First-principles data

| Formula | Case | Functional | Remark | Result |
|---|---|---|---|---|
| CH2CHCH2 adsorbed on the Al(CH3)-precovered (5.9 nm⁻²), Al/Ir-terminated IrAl(110) surface | 1.02 nm² cell | rev-vdW-DF2 | this method missed its lab check on clean surfaces | formation energy (against CH4(g) and H2(g)) 4.22 eV |
| post-reaction complex for the gas-phase ligand metathesis W(CH3)3Br2 + Al(CH3)3 → W(CH3)4Br + Al(CH3)2Br | doublet | PBE0-D3(BJ)//ωB97X-D3(BJ) | not checked against measurements; strong spin-orbit coupling is left out | enthalpy at 298 K relative to the separated reactants -82.3 kJ/mol |